DFT results

Within r2SCAN+rVV10 on rescaled rev-vdW-DF2 geometries, I_Si in CoSi2(111) (Si termination, depth 6.1 Å) (remark: the same calculation in rev-vdW-DF2 missed its lab check on pure metals; the thin clean slab is slightly more stable with its upper planes slid) is found to have an I_Si defect formation energy with chemical potentials fixed by gas-phase HI minus ½ H2 for I and the elemental solid for Si of 3.80 eV. Within ωB97M-V//ωB97X-D3(BJ), NH2 elimination from gaseous GeH(NH2)⁺ yielding GeH⁺ (remark: not checked against measurements) is found to have a dissociation energy (T = 0 K) of 2.72 eV. the gas-phase reaction CH3C(O)CHCO → CH3C(CH)O + CO was studied in ωB97M(2)//PBE0-D3(BJ) (remark: not checked against measurements; a ground state's spin is unsure), where its heat of reaction, ΔH, at 298 K equals 317.2 kJ mol⁻¹. pseudomorphic Os/Ti(0001) (overlayer coverage Θ = 1 monolayer) was studied in r2SCAN+rVV10 (remark: the slab's magnetism may be an artefact; includes a change of the substrate itself), where its work function (WF) equals 4.61 eV, its shortest adlayer–Ti(substrate) interatomic distance, first adlayer equals 2.36 Å, its magnitude of the Hirshfeld spin moment per top-layer atom equals 0.00 Bohr magnetons and its d-band center of the top layer relative to the Fermi level equals -1.24 eV.